Mn substituting for Al at the (211) twin boundary in θ-CuAl2, 2.71 solute atoms per nm² by DFT-PBEsol (remark: may include another fault beside the boundary) -> magnetic moment of the Mn solute 3.14 μB
manganese at a Σ5 coincidence-site-lattice symmetric tilt boundary in fcc Cu, (310) plane and [001] tilt axis, substituting for Cu, 4.95 solute atoms per nm² by DFT-PBEsol -> magnetic moment of the Mn solute 3.81 μB
CsCl-type NiAl bicrystal with Mn-for-Al substitution at its Σ5 (310)[001] symmetric tilt boundary, 3.86 solute atoms per nm² by DFT (LDA) -> magnetic moment of the Mn solute 3.54 μB
Mn at the (10-11)[1-210] symmetric tilt grain boundary in hcp Ru, substituting for Ru, 1.52 solute atoms per nm² by DFT (LDA) (remark: the functionals differ on the solute's moment) -> magnetic moment of the Mn solute 0.00 μB